crystal  space group  system  functional  remark  result
ULa2O6  P-3m1  (11-20) surface plane, 3.9 Å film  HISS+SOC  -  electron affinity (EA) 2.24 eV
NbWMo2Si8  I4/mmm  neutral silicon-site vacancy (next to 4 Mo, 1 Nb and 5 Si), 24-atom cell  r2SCAN  -  electronic density of states near the Fermi level (within about 0.4 eV) 0.350 states/eV per atom
HfRhSi  -  (100)-cut slab, about 13 Å thick, with Ti for the outermost Hf  HSE06  -  electronic density of states near the Fermi level (within about 0.2 eV) 0.321 states/eV per atom
half-Heusler ScPtSn  -  (110) surface plane, 11.2 Å film  PBEsol  -  work function φ 3.99 eV
FePd3Cu  Cmcm  (001) surface plane, 3.9 Å film  PBEsol+DMFT  -  maximum PM-phase persistent d-shell moment 3.018 μB; highest instantaneous on-site magnetic moment of the d electrons 3.106 μB
Ti4In3  P63/m  -  PET-OMat-S (machine-learned potential)  -  bulk modulus B_0 90 GPa
Pd3Ni3Ag2Sn4  P2/m  neutral palladium-site vacancy (11-fold site), 24-atom cell, from the pure elements  HSE06  doubtful: it includes the strain energy of another functional's geometry  formation energy E_f 0.94 eV
YAg7Al5  C2  neutral aluminum on the silver site (next to 5 Ag, 5 Al and 2 Y), 26-atom cell, from the pure elements  LDA  doubtful: it includes the strain energy of another functional's geometry  formation energy E_f 0.30 eV
TiNb4TaC6  P1  sulfur substitutional on carbon (next to 3 Nb, 1 Ta and 2 Ti), 1 in 18  HSE06  -  electronic density of states near the Fermi level (within about 0.4 eV) 0.263 states/eV per atom
beta-germanium nitride  P63/m  scandium substitutional on germanium, 1 in 12  r2SCAN  -  unit-cell parameter a 8.107 angstrom; lattice constant c 3.101 angstrom; doped-site bond distance d_avg, averaged over the 4 nearest neighbours 2.009 angstrom; ΔV_atom/V_atom 3.150 %
In2GaAlAs4  R3m  neutral gallium on the aluminum site, 32-atom cell, from the pure elements  PBEsol  -  formation energy E_f 0.27 eV
GdCu2Si2  I4/mmm  (100) surface plane, 5.9 Å film  r2SCAN  doubtful  electronic density of states near the Fermi level (within about 0.2 eV) 0.490 states/eV per atom
rubidium tellurate (Rb2TeO4)  I4/mmm  neutral interstitial fluorine, 35-atom cell  r²SCAN+rVV10  -  cell spin magnetic moment 1 μB; maximum local spin moment 0.157 μB
Zr2CoGa3  -  (10-10)-cut slab, about 9 Å thick (on the ordered crystal's own axes), with Sn for the outermost Ga  PBEsol  -  average distance from each atom to its closest neighbor 2.644 angstrom; distance between the outermost atomic planes 8.311 angstrom; minimum distance d_min from a substitution site to any atom in the rest of the slab 2.756 angstrom
SbS2  C2/m  freestanding sheet, 2 layers  LDA  -  electron affinity (EA) 3.73 eV
Sc6Bi3SbTe2  C2  -  MACE-MPA-0 (machine-learned potential)  -  formation energy per atom -0.89 eV/atom
Ta4Nb4HfTiC10  P2/m  -  r2SCAN  -  mean interatomic distance between titanium and its 6 nearest neighbouring atoms 2.224 angstrom; mean interatomic distance between hafnium and its 6 nearest neighbouring atoms 2.264 angstrom
Mn2CoO6  C2/m  freestanding sheet, 2 layers  r2SCAN  not the ground state  IP 8.37 eV
Mg3Y2Si3N8  Pm  neutral native yttrium interstitial, 32-atom cell  WC  doubtful  cell spin magnetic moment 0.000 μB; maximum local spin moment 0.000 μB
V3Ni  Pm-3n  -  PBEsol  -  polycrystalline Poisson's ratio ν (Hill average) 0.295; isotropic aggregate V_P 7.053 km/s; transverse elastic wave velocity in the polycrystal 3.803 km/s; θ_D^el 548.5 K
Y2Cu2O5  C2/m  (100) surface plane, 22.9 Å film  OFR2  -  calculated bandgap 0.00 eV
MoMnGaC  P-3m1  cadmium substitutional on gallium, 1 in 8  r2SCAN  -  energy of substitution 0.83 eV
TiNi2Si2  I4/mmm  -  SevenNet-0 (machine-learned potential)  -  elastic stiffness coefficient c11 170.8 GPa; elastic stiffness coefficient c12 221.1 GPa; elastic stiffness coefficient c13 176.8 GPa; elastic stiffness coefficient c33 235.8 GPa; elastic stiffness coefficient c44 32.69 GPa
Al5GaS6  Cm  -  r2SCAN  -  electron effective mass m* 0.87 mₑ